Simulation summary

| formula | symmetry | case | method | remark | theoretical bandgap energy [eV] |
|---|---|---|---|---|---|
| B5P3Sb2 | R3m | (0001) biaxial strain, ε = +3% | LDA | - | 0.19 |
| rubidium scandium chloride RbSc2Cl7 | Cmmm | (001) biaxial strain, ε = +1.5% | vdW-DF3-opt2 | - | 2.44 |
| SrSnN2 | I-42d | - | HSE06 | - | 2.18 |
| WAs2 | C2/m | +2% uniaxial strain along [010] | WC | - | 0.00 |
| Pt3Li2 | P-3m1 | on the lattice of Pt3Ag2 | LDA | - | 0.00 |
| Y2GeS | R-3m | - | PBEsol | - | 0.00 |
| GeBiSe3 | P-31m | - | DSH | - | 1.01 |
| NiCN2 | R-3m | -4.5% (0001) biaxial strain, out-of-plane dimension fixed | HSE06 | doubtful: two programs disagree under PBEsol | 2.89 |